hcp Ru(11-20) with 7.5 N atoms per nm², deposited at random and annealed, mean of 2 samples, 80 Å² surface cell; PBEsol + Boltzmann transport (remark: the same calculation in r2SCAN missed its lab check); fraction of drift momentum lost in surface scattering, 1 - p (0 if specular) 0.804; (ρ_film − ρ0)·t/2 for a thick film with two identical surfaces, averaged over current directions 6.22 μΩ cm nm; Δρ·d per surface, thick-film limit, I ∥ [0001] 3.52 μΩ cm nm; Δρ·d per surface, thick-film limit, I ∥ [1-100] 8.92 μΩ cm nm
(211) face of bcc molybdenum carrying 8.2 C atoms/nm² annealed from a random as-deposited configuration, sample-averaged (N = 2), 146 Å² surface area per cell; PBEsol + Boltzmann transport (remark: the same calculation in r2SCAN missed its lab check); fraction of drift momentum lost in surface scattering, 1 - p (0 if specular) 0.779; (ρ_film − ρ0)·t/2 for a thick film with two identical surfaces, averaged over current directions 8.67 μΩ cm nm; Δρ·d per surface, thick-film limit, I ∥ [1-1-1] 7.66 μΩ cm nm; Δρ·d per surface, thick-film limit, I ∥ [01-1] 9.68 μΩ cm nm
Al-terminated CsCl-type NiAl(100) with 7.6 O atoms per nm², deposited at random and annealed, sample-averaged (N = 2), 131 Å² surface area per cell; PBEsol + Boltzmann transport (remark: the same calculation in r2SCAN missed its lab check on pure metals); fraction of drift momentum lost in surface scattering, 1 - p (0 if specular) 0.756; (ρ − ρ_bulk)·d per surface of a thick film 8.67 μΩ cm nm
CsCl-type RuAl(110) with one adsorbed S atom per cell, 101 Å² surface cell; LAK + Boltzmann transport (remark: the same calculation in r2SCAN missed its lab check on pure metals); fraction of drift momentum lost in surface scattering, 1 - p (0 if specular) 0.600; (ρ_film − ρ0)·t/2 for a thick film with two identical surfaces, averaged over current directions 6.57 μΩ cm nm; Δρ·d per surface, thick-film limit, I ∥ [001] 2.44 μΩ cm nm; Δρ·d per surface, thick-film limit, I ∥ [1-10] 10.70 μΩ cm nm; cross section for diffuse scattering per defect 19.3 Å²; Δ(ρt)/nd with nd in nm⁻² (clean surface as reference) 2.11 μΩ cm nm
CsCl-type RhAl(110) with an ordered adlayer of one O atom per primitive surface cell, primitive surface cell; PBEsol + Boltzmann transport (remark: the same calculation in r2SCAN missed its lab check on pure metals; the layer's order was imposed; the layer has no moiré or disorder to scatter from); fraction of drift momentum lost in surface scattering, 1 - p (0 if specular) 0.124; (ρ_film − ρ0)·t/2 for a thick film with two identical surfaces, averaged over current directions 3.45 μΩ cm nm; Δρ·d per surface, thick-film limit, I ∥ [001] 1.91 μΩ cm nm; Δρ·d per surface, thick-film limit, I ∥ [1-10] 4.96 μΩ cm nm
fcc Ir(110) slab with one C adsorbate atom per surface supercell, 125 Å² surface supercell; r2SCAN + Boltzmann transport (remark: this method missed its lab check); fraction of drift momentum lost in surface scattering, 1 - p (0 if specular) 0.604; (ρ_film − ρ0)·t/2 for a thick film with two identical surfaces, averaged over current directions 4.22 μΩ cm nm; Δρ·d per surface, thick-film limit, I ∥ [1-10] 3.31 μΩ cm nm; Δρ·d per surface, thick-film limit, I ∥ [001] 5.13 μΩ cm nm; cross section for diffuse scattering per defect 15.9 Å²; Δ(ρt)/nd with nd in nm⁻² (clean surface as reference) 1.11 μΩ cm nm
L10 TiAl(111) with one adsorbed H atom per cell, 111 Å² surface supercell; r2SCAN + Boltzmann transport (remark: this method missed its lab check on pure metals); fraction of drift momentum lost in surface scattering, 1 - p (0 if specular) 0.842; (ρ_film − ρ0)·t/2 for a thick film with two identical surfaces, averaged over current directions 15.36 μΩ cm nm; Δρ·d per surface, thick-film limit, I ∥ [1-10] 12.62 μΩ cm nm; Δρ·d per surface, thick-film limit, I ∥ [11-2] 18.10 μΩ cm nm; cross section for diffuse scattering per defect 1.8 Å²; Δ(ρt)/nd with nd in nm⁻² (clean surface as reference) 0.33 μΩ cm nm
P-3m1 Pt2Al3(01-12) with one adsorbed N atom per cell, 151 Å² surface supercell; PBEsol + Boltzmann transport (remark: the same calculation in r2SCAN missed its lab check on pure metals); fraction of drift momentum lost in surface scattering, 1 - p (0 if specular) 0.720; (ρ_film − ρ0)·t/2 for a thick film with two identical surfaces, averaged over current directions 20.56 μΩ cm nm; Δρ·d per surface, thick-film limit, I ∥ [2-1-10] 14.14 μΩ cm nm; Δρ·d per surface, thick-film limit, I ∥ [01-1-1] 27.09 μΩ cm nm; cross section for diffuse scattering per defect 30.8 Å²; Δ(ρt)/nd with nd in nm⁻² (clean surface as reference) 8.79 μΩ cm nm
hcp Ru(10-10) under a thin melt-quenched Al2O3 layer, layer of 49 atoms per nm², mean of 2 samples, cut with its top layer 0.78 Å above the next, 92 Å² surface cell; r2SCAN + Boltzmann transport (remark: this method missed its lab check; a learned potential made the layer); fraction of drift momentum lost in surface scattering, 1 - p (0 if specular) 0.809; (ρ_film − ρ0)·t/2 for a thick film with two identical surfaces, averaged over current directions 5.47 μΩ cm nm; Δρ·d per surface, thick-film limit, I ∥ [1-210] 7.11 μΩ cm nm; Δρ·d per surface, thick-film limit, I ∥ [0001] 3.82 μΩ cm nm
CsCl-type NiAl(110) with a thin melt-quenched Ta overlayer, layer atom density 26 per nm², sample mean (N = 2), simulation cell area 93 Å²; PBEsol + Boltzmann transport (remark: the same calculation in r2SCAN missed its lab check on pure metals; a learned potential made the layer; so thin a layer can crystallize, which makes the result depend on the cell); fraction of drift momentum lost in surface scattering, 1 - p (0 if specular) 0.623; (ρ_film − ρ0)·t/2 for a thick film with two identical surfaces, averaged over current directions 8.58 μΩ cm nm; Δρ·d per surface, thick-film limit, I ∥ [001] 5.02 μΩ cm nm; Δρ·d per surface, thick-film limit, I ∥ [1-10] 12.19 μΩ cm nm
bare, step-free P21/m AuAl(001) surface with Al as the terminating layer, cut with its top layer 1.02 Å above the next (Au) layer, primitive surface cell, cell with β = 92°; PBEsol + SOC + Boltzmann transport (remark: the same calculation in r2SCAN missed its lab check on pure metals); fraction of drift momentum lost in surface scattering, 1 - p (0 if specular) 0.744; (ρ_film − ρ0)·t/2 for a thick film with two identical surfaces, averaged over current directions 21.59 μΩ cm nm; Δρ·d per surface, thick-film limit, I ∥ [010] 14.96 μΩ cm nm; Δρ·d per surface, thick-film limit, I ∥ [100] 28.26 μΩ cm nm; drift-momentum loss fraction 1 − p on electron scattering, as calculated before relaxation (specular = 0) 0.731; (ρ_film − ρ0)·t/2 for a thick film with two identical, totally diffuse surfaces 29.02 μΩ cm nm
CaF2-type AuAl2(110) with a single adsorbed N atom per supercell, 153 Å² surface supercell; PBEsol + Boltzmann transport (remark: the same calculation in r2SCAN missed its lab check on pure metals; the bare face reconstructs in this cell; includes a change of the whole surface's reconstruction); fraction of drift momentum lost in surface scattering, 1 - p (0 if specular) 0.654; (ρ_film − ρ0)·t/2 for a thick film with two identical surfaces, averaged over current directions 11.50 μΩ cm nm; Δρ·d per surface, thick-film limit, I ∥ [1-10] 11.85 μΩ cm nm; Δρ·d per surface, thick-film limit, I ∥ [001] 11.15 μΩ cm nm; cross section for diffuse scattering per defect 56.0 Å²; Δ(ρt)/nd with nd in nm⁻² (clean surface as reference) 9.85 μΩ cm nm